Calculated properties

| Compound | Space group | Functional | Density ρ [g/cc] | Energy relative to competing phases [meV/atom] | Atomization energy per atom [eV per atom] |
|---|---|---|---|---|---|
| cubic In3AlP4 | P-43m | r2SCAN | 4.24 | 9 | 3.51 |
| α-SrTa2O6 | - | r2SCAN | 7.64 | -30 | 7.16 |
| monoclinic Zn2Be8Se7S3 | P2 | r2SCAN+rVV10 | 4.12 | 29 | 4.11 |
| orthorhombic RbAgZrSeS2 | Pnma | r2SCAN | 4.62 | -19 | 4.33 |